Calculations on an O atom (neighbours Ga at 1.90 Å (which has 4 O), Zn at 1.96 Å (3 O), Zn at 2.03 Å (5 O), Zn at 2.07 Å (3 O); 2.93 Å from the defect) at an O vacancy (charge 0; the missing O was bonded to 1 Ga and 3 Zn; nearest metals Ga at 1.6 Å, Zn at 1.6 Å, Zn at 1.9 Å, Zn at 2.5 Å and Zn at 3.3 Å) in amorphous phase of In-Ga-Zn-O with 1:3:6 cation stoichiometry (1 eV broadening, energy scale calibrated to ZnO's measured peak) with r2SCAN with a full core hole (remark: such values missed their lab check; a learned potential made the glass) yield an onset of the O K-edge absorption (where the cross-section reaches 0.25 Mb) of 532.33 eV, a centroid of the O K-edge absorption (over 528 to 548 eV) of 538.89 eV, a peak energy of the O K-edge absorption (1st of 3 peaks) of 534.3 eV, a peak energy of the O K-edge absorption (2nd of 3 peaks) of 537.6 eV and a peak energy of the O K-edge absorption (3rd of 3 peaks) of 546.1 eV.